Simulation summary

Crystal  Space group  Method  Result
KZr2F8  C2/m  r2SCAN meta-GGA  mean Bader basin volume V_Bader of K 17.0 Å³; mean Bader basin volume V_Bader of Zr 10.7 Å³; mean Bader basin volume V_Bader of F 12.5 Å³
Zr3Mn2Fe  P4/mmm  r2SCAN meta-GGA  atomic volume 18 A^3/atom
CaCo(AsO4)F  C2/c  r2SCAN+U  band-gap shift per unit pressure 11.8 meV/GPa; calculated change in band gap per unit volumetric strain -1.06 eV; calculated direct-gap volume deformation potential a_V -1.12 eV; logarithmic volume derivative of the magnetic moment 0.02; B 89.9 GPa
K2NaLaF6  P21/c  r2SCAN meta-GGA  m*_DOS (electrons) 0.58 m0; effective DOS N_c (T = 300 K) 1.1e+19 cm⁻³; energy offset of the second conduction band from the first 0.20 eV; hole effective mass 16 m0; density of states effective mass of holes 18 m0; hole effective density of states (Nv) at room temperature 1.9e+21 cm⁻³
Mg3In3Ga2  C2/m  r2SCAN meta-GGA  unscreened intraband plasma energy 7.58 eV; minimum Drude plasma frequency over polarization directions 7.04 eV; lowest plasmon energy 12.00 eV; −ε_1/ε_2 at 633 nm 2.1; solar-weighted absorptance of an optically thick sample 12 %; visible light transmittance of a 10 nm film 14 %
AcRhSiN  P4/nmm  r2SCAN meta-GGA  shortest Si–N bond length 1.77 Å; shortest Rh–Si bond length 2.38 Å; shortest Ac–N bond length 2.59 Å
C13H9BrOS  P21  r2SCAN+rVV10  mean Bader basin volume V_Bader of C 10.9 Å³; mean Bader basin volume V_Bader of H 6.2 Å³; mean Bader basin volume V_Bader of O 18.8 Å³; mean Bader basin volume V_Bader of S 24.8 Å³; mean Bader basin volume V_Bader of Br 34.0 Å³
Hf2MoCo  P4/mmm  r2SCAN meta-GGA  partial DOS of Hf 5d states at E_F per eV and Hf atom 0.49; partial DOS of Mo 4d states at E_F per eV and Mo atom 1.25; partial DOS of Co 3d states at E_F per eV and Co atom 0.36
ScPt2Si3  C2/m  r2SCAN meta-GGA  wavelength of the dip in R(λ) 720 nm; dip reflectivity R_dip 42 %
Sr2Y2Sn2S  I4/mmm  r2SCAN meta-GGA  main component V_zz of the EFG tensor at Sn -6.13 ×10²¹ V/m²; tin electric field gradient (EFG) asymmetry parameter 0.00; main component V_zz of the EFG tensor at S 2.80 ×10²¹ V/m²; sulfur electric field gradient (EFG) asymmetry parameter 0.00; S quadrupolar coupling constant C_Q (absolute value) 4.70 MHz; max. NQR freq. (S) 2.35 MHz
TiTaAlC  P-6m2  r2SCAN meta-GGA  plasma energy 3.37 eV; v_F,rms 4.37 ×10⁵ m/s; resistivity–mean free path product (ρλ) 20.5 ×10⁻¹⁶ Ω m²; lowest plasma frequency ω_p 2.67 eV; ω_p,max 3.68 eV; best-axis ρλ 19.2 ×10⁻¹⁶ Ω m²
K4CuMg3F12  I4/mmm  r2SCAN+U  atomic volume 13 A^3/atom
Hf4PdPt  P4/mmm  r2SCAN meta-GGA  modulus of elasticity in shear 62.3 GPa; elastic modulus 164 GPa; lateral contraction ratio ν 0.32; mass per unit volume 14.6 g/cm3; B 150 GPa; elastic anisotropy (universal index) 0.73
BiSb2  Cm  r2SCAN+rVV10  R at λ = 450 nm 79 %; R at λ = 550 nm 77 %; R at λ = 633 nm 72 %; R at λ = 650 nm 71 %
CeFe4Al8  I4/mmm  r2SCAN meta-GGA  mean Bader basin volume V_Bader of Ce 19.6 Å³; mean Bader basin volume V_Bader of Fe 19.0 Å³; mean Bader basin volume V_Bader of Al 12.2 Å³
K3PuNb2O9  P-3m1  r2SCAN+U  main component V_zz of the EFG tensor at Nb 0.71 ×10²¹ V/m²; niobium electric field gradient (EFG) asymmetry parameter 0.02; Nb quadrupolar coupling constant C_Q (absolute value) 5.50 MHz; max. NQR freq. (Nb) 0.917 MHz